compound & space group & case & theory & remark & result \\
\hline
Mg$_{2}$ZrAg$_{2}$Ga$_{2}$ & C2/m, #12 & - & PBEsol & doubtful: two programs disagree under PBEsol & extinction coefficient at 589 nm 2.892 \\
UFeGa$_{5}$ & P4/mmm, #123 & - & r²SCAN & - & DOS within ~0.4 eV of E$_{F}$ 0.845 states/eV per atom; spin polarisation near the Fermi level -12.59 %; highest spin moment of any atom 1.040 μ_B \\
Mg$_{14}$SiSb & P-6m2, #187 & neutral O interstitial defect ($\mathrm{O_{i}}$), supercell size: 32 atoms & PBEsol & - & DOS within ~0.4 eV of E$_{F}$ 0.351 states/eV per atom \\
ordered K$_{0.5}$Na$_{0.5}$Sr$_{0.5}$Ca$_{0.5}$Br$_{3}$ & R3, #146 & - & PBEsol+D3 & - & volume 32.7 Å³/atom \\
Ba$_{3}$SrBi$_{2}$S & Immm, #71 & - & PET-OMat-S (machine-learned potential) & - & G$_{H}$ 14.77 GPa; VRH Young's modulus 37.63 GPa; Γ-point frequency of the computational cell's topmost phonon branch 285.9 1/cm; Hill-averaged Poisson ratio 0.274; longitudinal sound speed in the polycrystalline material 3.027 km/s; transverse sound velocity v$_{t}$ of the polycrystalline aggregate 1.690 km/s \\
CsTl$_{2}$NbTe$_{4}$ & I-42m, #121 & (001) facet, d$_{slab}$ = 13.5 Å & PET-OMAD-S (machine-learned potential) & - & surface energy 0.09 J/m2 \\
ordered Hf$_{0.5}$Zr$_{0.25}$Ti$_{0.25}$S$_{2}$ & P1, #1 & As substituting for S ($\mathrm{As_{S}}$) (site 8 of 8), 1 of 16 replaced & r²SCAN+D3(BJ)-ATM & doubtful & substitution energy E$_{sub}$ 2.97 eV \\
YScAg$_{4}$ & Cmmm, #65 & neutral Ag-site vacancy ($\mathrm{V_{Ag}}$) (next to 5 Ag, 2 Sc and 3 Y), 36-atom simulation cell, with respect to the elemental phases & PBEsol & - & defect formation enthalpy ΔH$_{f}$ 1.29 eV \\
LiSnBr$_{3}$ & - & neutral Sn-site vacancy ($\mathrm{V_{Sn}}$) in a sheet, 20-atom simulation cell, with respect to the elemental phases & LDA & doubtful: it includes the strain energy of another functional's geometry & defect formation enthalpy ΔH$_{f}$ 2.04 eV \\
CdSnSiO$_{5}$ & C2/c, #15 & In substituting for Si ($\mathrm{In_{Si}}$), 1 of 4 replaced & PBEsol & - & calculated largest energy gap near the Fermi level 1.623 eV; calculated E$_{gap}$ (HOMO-LUMO) 0.200 eV \\
ordered In$_{0.8}$Ga$_{0.2}$P$_{0.4}$As$_{0.6}$ & P1, #1 & Sn substituting for P ($\mathrm{Sn_{P}}$) (next to 1 Ga and 3 In), 1 of 6 replaced & r²SCAN+rVV10 & doubtful & substitution energy E$_{sub}$ 1.76 eV \\
RbAuCdS$_{2}$ & Pcca, #54 & neutral Au on the Cd site ($\mathrm{Au_{Cd}}$), supercell size: 40 atoms & r²SCAN & - & total magnetization of the cell 1 μ_B; highest spin moment of any atom 0.217 μ_B \\
Sc$_{2}$Pd$_{4}$Zn$_{3}$ & C2/m, #12 & - & PET-OMat-S (machine-learned potential) & - & bulk modulus K 116 GPa \\
VHf$_{2}$Se$_{4}$S$_{2}$ & C2/m, #12 & - & r²SCAN & - & calculated bandgap 0.00 eV \\
ordered In$_{0.25}$Al$_{0.75}$P$_{0.5}$Sb$_{0.5}$ & P3m1, #156 & - & HISS+SOC & - & m$_{e}$* 0.23 m0 \\
ordered Sc$_{4}$Pt$_{2}$CuZn$_{0.5}$Cd$_{0.5}$ & P2/m, #10 & - & PBEsol & - & DOS within ~0.4 eV of E$_{F}$ 0.661 states/eV per atom; G$_{H}$ 42.65 GPa; VRH Young's modulus 114.5 GPa; Γ-point frequency of the computational cell's topmost phonon branch 272.1 1/cm; mixing energy relative to Sc$_{4}$Pt$_{2}$CuZn and Sc$_{4}$Pt$_{2}$CuCd in the R-3m structure 1.158 meV per atom; Hill-averaged Poisson ratio 0.342 \\